First-principles data

formula  symmetry  system  theory  result
Al<sub>3</sub>Ge<sub>3</sub>Li<sub>4</sub>Nb<sub>5</sub>O<sub>25</sub>  P1  -  r2SCAN  magnetization M 0.00 μB/atom
Ta5Nb2  P6/mmm  (20-21) surface  r2SCAN  surface formation energy 2.44 J m-2